Task: estimate the vdW-DF3-opt1 result for Hg4Zn4Se5S3 [P1].
Answer: ΔE_f -0.45 eV per atom